DFT results

Q: What does r2SCAN+rVV10 give for the etch reaction AgCl(s) + H(Me2amd)(g) → Ag(Me2amd)(g) + HCl(g) (Me2amd = N,N'-dimethylacetamidinate) of bulk AgCl (space group Fm-3m)?
A: The overall reaction energy per atom removed is 3.57 eV.

Q: What does ωB97M-V//r2SCAN+rVV10 give for the reaction Sn* + 4 F* + 2 SiI4(g) → Sn vacancy + SnF2I2(g) + 2 SiFI3(g) at a top Sn atom (originally bonded to 6 F) on (001)-oriented SnF4 surface (lateral cell area of 1.65 nm²) (remark: r2SCAN+rVV10 missed its lab check on which materials etch)?
A: The overall reaction energy per atom removed is 1.74 eV.

Q: What does RPBE//r2SCAN+rVV10 give for the reaction Hf* + 4 F* + 4 SiBr4(g) → Hf vacancy + HfBr4(g) + 4 SiFBr3(g) at a top Hf atom (originally bonded to 6 F) on amorphous HfOF2 (1.39 nm² cell) (remark: r2SCAN+rVV10 missed its lab check on which materials etch; one site of one small amorphous model)?
A: The overall reaction energy per atom removed is -0.13 eV.

Q: What does rev-vdW-DF2//r2SCAN+rVV10 give for the etch reaction ZrF4(s) + 2 N2H4(g) → ZrF4(N2H4)2(g) of bulk solid ZrF4 (space group C2/c) (remark: only r2SCAN+rVV10 has a lab check's verdict)?
A: The overall reaction energy per atom removed is -0.08 eV.

Q: What does ωB97M-V//r2SCAN+rVV10 give for the etch reaction ScF3(s) + CH3COOH(g) → ScF2(CH3COO)(g) + HF(g) of bulk ScF3 (space group Pm-3m) (remark: only r2SCAN+rVV10 has a lab check's verdict)?
A: The overall reaction energy per atom removed is 3.32 eV.

Task: estimate the rev-vdW-DF2//r2SCAN+rVV10 result for the reaction In* + 3 F* + 2 CH3OH(g) → In vacancy + InF(OCH3)2(g) + 2 HF(g) at a top In atom (originally bonded to 3 O and 3 F) on F-terminated bixbyite In2O3(111) (3.4 F nm⁻²) (lateral cell area of 1.78 nm²) (remark: r2SCAN+rVV10 missed its lab check on which materials etch).
Answer: overall reaction energy per atom removed 6.07 eV

Q: What does ωB97M-V//r2SCAN+rVV10 give for the etch reaction YF3(s) + HBr(g) → YF2Br(g) + HF(g) of bulk solid YF3 (space group Pnma) (remark: only r2SCAN+rVV10 has a lab check's verdict)?
A: The overall reaction energy per atom removed is 4.75 eV.

Q: What does r2SCAN+rVV10 give for the reaction Fe* + 2 HCl(g) + TMEDA(g) → FeCl2(TMEDA)(g) + H2(g) (TMEDA = tetramethylethylenediamine) at the added Fe atom (originally bonded to 4 Fe) on Fe(110) with a single adatom (lateral cell area of 1.44 nm²) (remark: not checked against measurements)?
A: The overall reaction energy per atom removed is -2.28 eV.

Q: What does ωB97M-V//r2SCAN+rVV10 give for the etch reaction LaCl3(s) + HBr(g) → LaCl2Br(g) + HCl(g) of bulk LaCl3 (space group P63/m) (remark: only r2SCAN+rVV10 has a lab check's verdict)?
A: The overall reaction energy per atom removed is 3.74 eV.

Task: estimate the ωB97M-V//r2SCAN+rVV10 result for the reaction Ga* + 3 F* + 2 C2H6(g) → Ga vacancy + GaF(C2H5)2(g) + 2 HF(g) at a top Ga atom (originally bonded to 5 F) on 5-fold site on the GaF3(01-12) surface (lateral cell area of 2.01 nm²) (remark: r2SCAN+rVV10 missed its lab check on which materials etch).
Answer: overall reaction energy per atom removed 6.17 eV

Q: What does r2SCAN+rVV10 give for the etch reaction MnCl2(s) + 2 PF3(g) → MnCl2(PF3)2(g) of bulk solid MnCl2 (space group R-3m)?
A: The overall reaction energy per atom removed is 1.51 eV.

Q: What does RPBE//r2SCAN+rVV10 give for the reaction Cd* + 2 F* + pyridine(g) → Cd vacancy + CdF2(py)(g) (py = pyridine) at a top Cd atom (originally bonded to 7 F) on (111)-oriented CdF2 surface (lateral cell area of 1.50 nm²) (remark: not checked against measurements)?
A: The overall reaction energy per atom removed is 1.79 eV.

Q: What does rev-vdW-DF2//r2SCAN+rVV10 give for the reaction Fe* + 3 F* + HCl(g) → Fe vacancy + FeF2Cl(g) + HF(g) at a top Fe atom (originally bonded to 5 F) on 5-fold site on the FeF3(01-12) surface (lateral cell area of 1.33 nm²) (remark: r2SCAN+rVV10 missed its lab check on which materials etch)?
A: The overall reaction energy per atom removed is 3.58 eV.

Task: estimate the r2SCAN+rVV10 result for the reaction Hf* + 4 F* + TMEDA(g) → Hf vacancy + HfF4(TMEDA)(g) (TMEDA = tetramethylethylenediamine) at a top Hf atom (originally bonded to 6 F; already out on the surface, 6.3 Å from its lattice site) on fluorinated monoclinic HfO2(-111) surface at a F coverage of 18.3 nm⁻² (rebuilt surface structure, A_cell = 1.31 nm²) (remark: not checked against measurements; the surface has many rebuilt forms, and lower ones may exist; the surface is metastable, as it has a lower form).
Answer: overall reaction energy per atom removed 0.43 eV

Q: What does ωB97M-V//r2SCAN+rVV10 give for the etch reaction AlF3(s) + PEt3(g) → AlF3(PEt3)(g) of bulk AlF3 (space group R-3c) (remark: only r2SCAN+rVV10 has a lab check's verdict)?
A: The overall reaction energy per atom removed is 1.61 eV.

Task: estimate the r2SCAN+rVV10 result for the reaction Sn* + 4 F* + H(Me2amd)(g) → Sn vacancy + SnF3(Me2amd)(g) + HF(g) (Me2amd = N,N'-dimethylacetamidinate) at a top Sn atom (originally bonded to 5 O and 1 F) on rutile-structured SnO2(110) after surface fluorination to 9.3 F/nm² (lateral cell area of 1.29 nm²) (remark: this method missed its lab check on which materials etch; sensitive to the slab's thickness).
Answer: overall reaction energy per atom removed 5.29 eV